First-principles data

Q: What does PBEsol+DMFT give for a Zn substitutional on Cu (Zn_{Cu}) (6-fold site) in Cu7 La1 O12 in Im-3 (1 in 14)?
A: The largest lasting moment of a d shell in the paramagnet is 0.164 μB and the largest instantaneous moment of a d shell is 0.981 μB.

Q: What does r2SCAN give for a neutral N monovacancy (V_{N}) (site 3 of 7) in Al1 In3 N7 Sc3 in R3m (42-atom cell)?
A: The mean outward shift of the defect site's first shell of neighbours is 0.087 Å and the largest shift of a host atom is 0.091 Å.

Task: estimate the r2SCAN result for La2MnPt4Si3 in P-4m2 (remark: not the ground state).
Answer: density of states within about 0.4 eV of the Fermi level 0.545 states/eV per atom, spin polarisation near the Fermi level -8.15 % and largest spin moment on one atom 4.008 μB

Q: What does PET-MAD-S 1.6 (machine-learned potential) give for Ca2 F2 Te1 in Fmmm?
A: The shear modulus (Hill average) is 34.64 GPa, the Young's modulus (Hill average) is 86.48 GPa, the Poisson's ratio (Hill average) is 0.248, the longitudinal speed of sound in a polycrystal is 4.987 km/s, the transverse speed of sound in a polycrystal is 2.886 km/s and the elastic Debye temperature is 353.6 K.

Q: What does PBEsol+DMFT give for a Sb substitutional on Si (Sb_{Si}) in Cu2 Mn1 Se4 Si1 in I-42m (1 in 4)?
A: The largest lasting moment of a d shell in the paramagnet is 4.801 μB and the largest instantaneous moment of a d shell is 4.822 μB.

Q: What does HISS give for Co1 Pd1 Ti1 Zr1 in P4mm?
A: The density of states within about 0.2 eV of the Fermi level is 0.572 states/eV per atom and the mean Fermi velocity is 3.350 10⁵ m/s.

Q: What does HSE06 give for a (101) slab of Au2 Sn1 Y2 in P4_2/mnm (10.7 Å film)?
A: The work function is 3.58 eV.

Task: estimate the optB88-vdW result for a Br substitutional on Te (Br_{Te}) in Mo1 S1 Te1 in P-6m2 (1 in 8) (remark: doubtful).
Answer: net spin moment of the cell 0.004 μB and largest spin moment on one atom 0.001 μB